DFT results

rhombohedral Bi₃SbTe₆ in R3m, No. 160
functional: PBE+D3
calculated lowest direct band-gap energy E_dir: 0.160 eV